- Zr2Ni6Ga (#164): DFT-r2SCAN average partial charge on zirconium by Bader partitioning 1.65 e, average partial charge on nickel by Bader partitioning -0.55 e, average partial charge on gallium by Bader partitioning -0.02 e